Within PBEsol, the (110) surface of NbRu2Fe (P4/mmm) (6.6 Å film) is found to have an average DOS within approximately ±0.2 eV of the Fermi level of 1.033 states/eV per atom, a spin polarization near E_F of -0.34 % and a largest on-site spin moment of 2.955 Bohr magnetons. Rh3Sn (#221) was studied in PBEsol, where its elastic modulus C44 equals 125.2 GPa, its VRH Poisson's ratio equals 0.361, its longitudinal acoustic velocity (polycrystalline average) equals 5.230 km/s, its S-wave velocity of the polycrystalline material equals 2.440 km/s and its Debye temperature from elastic constants equals 332.5 K. Within LDA, Ti3NbFe2 (#123) (remark: doubtful: it includes the strain energy of another functional's geometry) is found to have an E_form of -0.3 eV per atom. A phosphorus atom occupying a nitrogen lattice site in antiferroelectric KCN (site fraction 1/8) was studied in HSE06, where its theoretical widest DOS gap near the Fermi level E_F equals 4.743 eV and its theoretical HOMO-LUMO gap equals 4.743 eV. HoFe2B2 (#139) was studied in mBEEF, where its average DOS within approximately ±0.2 eV of the Fermi level equals 1.167 states/eV per atom, its spin polarization near E_F equals -78.10 % and its largest on-site spin moment equals 3.763 Bohr magnetons. Within PBEsol, In5N2As2Sb (#8) is found to have an average DOS within approximately ±0.4 eV of the Fermi level of 0.150 states/eV per atom. Within HSE06, a neutral Al vacancy in Ca3Pd4Al4 (I-42m) (33-atom cell) is found to have an average DOS within approximately ±0.4 eV of the Fermi level of 0.391 states/eV per atom. Ga2AlB2As5 (#160) was studied in HSE06 (remark: doubtful: it includes the strain energy of another functional's geometry), where its E_form equals -0.1 eV per atom. Within r2SCAN+SOC, a bismuth atom occupying a selenium lattice site (next to 6 Sn) in Sn2GeSeTe2 (#156) (site fraction 1/6) (remark: doubtful: it includes the strain energy of another functional's geometry) is found to have a ΔE_sub of 1.4 eV. Pb5SnS4Se2 (P-3m1) was studied in MS2 (remark: doubtful: the gap is so narrow that the bands may be inverted), where its effective mass of electrons equals 0.14 m₀. Within MACE-MPA-0 (machine-learned potential), Mn2Co (I41/amd) (remark: not the ground state) is found to have a B_0 of 136 GPa. Within LDA, SnGeO3 (#14) is found to have an effective mass of electrons of 0.56 m₀. Within DD-RSH-CAM, a chlorine atom occupying a fluorine lattice site in Cs4HF3 (#221) (site fraction 1/12) is found to have a theoretical widest DOS gap near the Fermi level E_F of 5.924 eV and a theoretical HOMO-LUMO gap of 5.924 eV. Within vdW-DF3-opt2, W is found to have an average DOS within approximately ±0.4 eV of the Fermi level of 0.472 states/eV per atom, a G_VRH of 139.1 GPa, a Young's modulus (Voigt–Reuss–Hill average) of 363.6 GPa, an elastic modulus C11 of 515.4 GPa, an elastic modulus C12 of 212.4 GPa and an elastic modulus C44 of 131.4 GPa. Measurements on it find a shear modulus of 148 GPa (polycrystal, 293 K), a Young's modulus of 407 GPa (bcc, 298 K), a C11 of 523 GPa (cubic, single crystal, 298 K, adiabatic), a C12 of 204.4 GPa (bcc, 298 K) and a C44 of 157 GPa (single crystal, 298 K). Within PBEsol, an arsenic atom occupying a nitrogen lattice site (site 1 of 2) in Ti2NbMo3N6 (#146) (site fraction 1/24) is found to have an average DOS within approximately ±0.4 eV of the Fermi level of 0.353 states/eV per atom. A slab model of the (001) surface of CaPdIn2 (t ≈ 8 Å, outermost In atoms replaced with Sn) was studied in r2SCAN-L, where its average DOS within approximately ±0.2 eV of the Fermi level equals 0.713 states/eV per atom.